When HfSSe7Sn3 (Cm, No. 8) is calculated with r²SCAN+rVV10, the volume per atom is 25.9 A^3/atom.